Simulation summary

Within r2SCAN+rVV10, BaZn2O3 [Immm] is found to have a magnetic moment of 0.00 μB per atom.
Within r2SCAN+rVV10, the (20-1) surface of Na4Sn2Bi5 [P2/m] is found to have a surface energy of 0.44 J/m².
Within DFT (r2SCAN), Sn3Se3S [P21/m] is found to have a formation energy of -0.43 eV per atom.
D022 VNi3 was studied in revTPSS, where its density equals 8.77 g/cm³ and its states at Fermi level equals 0.58 per eV per atom.
Within DFT (r2SCAN), LaNiTeO6 [C2] is found to have a bulk modulus of 144 GPa.
Within r2SCAN, with independent particles, Fe11Co5 [P4/mmm] is found to have a film's extinction coefficient k at 193 nm of 1.58, a film's refractive index n at 193 nm of 0.87 and a thickness for an optical density of 3 at 193 nm of 72 nm.
Within DFT-PBEsol, the TiCrC2(10-11) surface [P63/mmc] (no spin) is found to have a surface energy of 2.91 J/m².
Within DFT (r2SCAN), Ti5Bi4 [I4/m] is found to have a theoretical band gap of 0.00 eV.